Simulation summary

formula, case, theory, remark, result
low-density amorphous InGaZnO₄ (5.24 g/cm³), "Zn atom (bonded to 4 O; 2.60 Å from the defect) at interstitial H (charge +1; as a hydroxyl; nearest metals Zn at 2.6 Å, Zn at 2.6 Å, In at 2.8 Å, In at 2.9 Å and Ga at 3.2 Å)", r²SCAN, such values missed their lab check; a learned potential made the glass, zinc-67 quadrupolar coupling C_Q -18.7 MHz; EFG tensor asymmetry 0.76
amorphous GaZnO_x (Ga/Zn = 1/1), "Zn atom (bonded to 4 O; 2.92 Å from the defect) at an O vacancy holding two H (charge 0; as two H on metals; the missing O was bonded to 2 Ga and 1 Zn; nearest metals Ga at 1.8 Å, Zn at 1.9 Å, Ga at 2.2 Å, Zn at 3.2 Å and Ga at 3.2 Å)", LAK on r2SCAN geometries, such values missed their lab check; a learned potential made the glass, zinc-67 quadrupolar coupling C_Q -28.0 MHz
amorphous InZnO_x (In/Zn = 1/3), "Zn atom (neighbours O at 1.93, 1.95 and 1.97 Å; H at 1.61 Å; nearest metal Zn at 2.60 Å; 1.61 Å from the defect) at interstitial H (charge -1; as H on metal; nearest metals Zn at 1.6 Å, Zn at 1.9 Å, In at 2.7 Å, Zn at 2.9 Å and Zn at 2.9 Å)", LAK on r2SCAN geometries, such values missed their lab check; a learned potential made the glass; usually not the lowest form at this charge; includes a lasting rearrangement of the glass, zinc-67 quadrupolar coupling C_Q 17.8 MHz; EFG tensor asymmetry 0.49
amorphous In-Ga-Zn oxide (In:Ga:Zn = 1:1:4), "Zn atom (bonded to 4 O at 1.94 to 2.12 Å), defect-free, quenched sample 3", HSE06 on r2SCAN geometries, such values missed their lab check; a learned potential made the glass, zinc-67 quadrupolar coupling C_Q -18.6 MHz
amorphous indium gallium zinc oxide with an atomic ratio of In:Ga:Zn = 1:1:2, "Zn atom (bonded to 4 O; 2.53 Å from the defect) at interstitial H (charge -1; as a hydroxyl; nearest metals Ga at 2.3 Å, Zn at 2.4 Å, Zn at 2.5 Å, Zn at 2.5 Å and In at 3.1 Å)", LAK on r2SCAN geometries, "such values missed their lab check; a learned potential made the glass; it may ionize in a larger cell; metals trap two of the electrons, and in HSE06 such forms are almost never as stable as charge +1; the sign means little, as η is near 1", zinc-67 quadrupolar coupling C_Q 35.8 MHz
amorphous indium gallium zinc oxide with an atomic ratio of In:Ga:Zn = 4:2:3, "Zn atom (bonded to 4 O; to 5 O without the defect; 2.75 Å from the defect) at interstitial H (charge +1; as a hydroxyl; nearest metals Zn at 2.3 Å, Zn at 2.4 Å, Zn at 2.8 Å, In at 2.9 Å and Zn at 2.9 Å)", HSE06 on r2SCAN geometries, such values missed their lab check; a learned potential made the glass, zinc-67 quadrupolar coupling C_Q -23.4 MHz
amorphous indium gallium zinc oxide with an atomic ratio of In:Ga:Zn = 5:1:3, "Zn atom (bonded to 5 O at 1.91 to 2.24 Å), defect-free, melt-quenched sample 2", r2SCAN with semicore states, such values missed their lab check; a learned potential made the glass, zinc-67 quadrupolar coupling C_Q 19.9 MHz
amorphous GaZnO_x (Ga/Zn = 1/5), "Zn atom (bonded to 4 O; to 5 O without the defect; 3.46 Å from the defect) at an O vacancy (charge 0; the missing O was bonded to 4 Zn; nearest metals Zn at 1.4 Å, Zn at 1.9 Å, Zn at 1.9 Å, Ga at 3.3 Å and Zn at 3.5 Å)", HSE06 on r2SCAN geometries, such values missed their lab check; a learned potential made the glass, zinc-67 quadrupolar coupling C_Q 21.5 MHz
amorphous indium gallium zinc oxide with an atomic ratio of In:Ga:Zn = 1:3:2, "Zn atom (bonded to 4 O at 1.90 to 2.17 Å), defect-free, melt-quenched sample 7", LAK on r2SCAN geometries, such values missed their lab check; a learned potential made the glass, zinc-67 quadrupolar coupling C_Q -28.7 MHz
amorphous InZnO_x (In/Zn = 1/1), "Zn atom (bonded to 4 O; 2.66 Å from the defect) at interstitial H (charge +1; as a hydroxyl; nearest metals Zn at 2.5 Å, Zn at 2.6 Å, Zn at 2.6 Å, Zn at 2.7 Å and Zn at 2.7 Å)", HSE06 on r2SCAN geometries, such values missed their lab check; a learned potential made the glass; the structure isn't a minimum in HSE06; includes a lasting rearrangement of the glass, zinc-67 quadrupolar coupling C_Q 31.3 MHz
amorphous indium gallium zinc oxide with an atomic ratio of In:Ga:Zn = 1:3:6, "Zn atom (bonded to 5 O; 3.74 Å from the defect) at an O vacancy holding two H (charge +2; as one H on metal and a hydroxyl; the missing O was bonded to 1 In, 1 Ga and 2 Zn; nearest metals Ga at 1.9 Å, Zn at 2.0 Å, Zn at 2.2 Å, In at 3.1 Å and Ga at 3.5 Å)", LAK on r2SCAN geometries, such values missed their lab check; a learned potential made the glass, zinc-67 quadrupolar coupling C_Q 19.4 MHz
amorphous GaZnO_x (Ga/Zn = 1/2), "Zn atom (bonded to 4 O at 1.87 to 2.05 Å), defect-free, melt-quenched sample 1", r2SCAN with semicore states, such values missed their lab check; a learned potential made the glass, zinc-67 quadrupolar coupling C_Q -23.7 MHz